First-principles data

PET-MAD-S 1.6 (machine-learned potential) run on PtPdTe2Se2 in P2, 2 + 2 superlattice finished: mean atomic volume = 24 A^3/atom